Calculated properties

MACE-MPA-0 (machine-learned potential) gives a (11-20) slab of hexagonal BaAl2P2 [P63/mmc, No. 194] (4.0 Å film) a surface formation energy of 0.5 J m⁻².
GGA-PBEsol gives the (010) surface of PtNiSi2 [Pmc21] (5.8 Å film) a surface formation energy of 2.3 J m⁻².
MACE-MPA-0 (machine-learned potential) gives the (0001) surface of ZnAg3 [P63/mmc] (9.3 Å film) a surface formation energy of 0.7 J m⁻².
GGA-PBE gives a (110) slab of cubic NaLiSe [F-43m, No. 216] (9.2 Å film) (remark: doubtful: the cells may differ in a second way, such as a distortion that only some of them made, so their differences needn't come from the stated change) a surface formation energy of 0.3 J m⁻².
GGA-PBE gives a (101) slab of tetragonal CaCdF4 [P4/mmm, No. 123] (9.5 Å film) a surface formation energy of 0.3 J m⁻².
PET-OMat-S (machine-learned potential) predicts that a (110) slab of L21 FeCo2Ge (8.1 Å film) has a surface formation energy of 1.6 J m⁻².
PW91 gives a (0001) slab of trigonal Au2Cu [P-3m1, No. 164] (13.2 Å film) a surface formation energy of 0.8 J m⁻².
GGA-PBE gives a (11-20) slab of rhombohedral ordered PbS0.8Se0.2 [R-3m, No. 166] (8.6 Å film) a surface formation energy of 0.2 J m⁻².
revPBE gives the (110) surface of Ti2HfCN2 [I4/mmm] (8.9 Å film) (remark: doubtful: it includes the strain energy of another functional's geometry) a surface formation energy of 1.2 J m⁻².
DFT-LDA gives a (010) slab of monoclinic Ge2SiN4 [P21/m, No. 11] (4.5 Å film) a surface formation energy of 2.7 J m⁻².
DFT-LDA predicts that a (010) slab of orthorhombic ordered Hf0.5Ti0.5Ge [Amm2, No. 38] (3.8 Å film) has a surface formation energy of 2.0 J m⁻².
PET-MAD-S 1.6 (machine-learned potential) predicts that the (10-10) surface of wurtzite AlAs [P63mc] (17.4 Å film) has a surface formation energy of 0.8 J m⁻².